DFT results

V₄WRu₅ (P4/mmm); r2SCAN meta-GGA; volume: 13.7 Å³/atom